formula  case  functional  remark  r_max(Al–Cl), adsorbate-internal bonds [Å]
AlCl3 adsorbed on Al-terminated θ-CuAl2(001) precovered with 3.8 (Cp) per nm²  1.83 nm² cell  rev-vdW-DF2  the surface itself rearranges; the search may have missed a lower arrangement of the layer  2.16